Calculated properties

crystal  case  functional  remark  Fermi-level-independent charge state in the band gap of amorphous InGa3Zn2O8 [e]
interstitial indium near the interface between amorphous Al2O3 and the underlying amorphous InGa3Zn2O8  within amorphous Al2O3, 4.9 Å off interface 2, attached to 5 O in charge state q = +3, to 2 O in charge state q = +1  HSE06  one site in one model; shallow levels aren't counted; includes a wider rearrangement of the stack; the defect moves or rebonds away from this site  3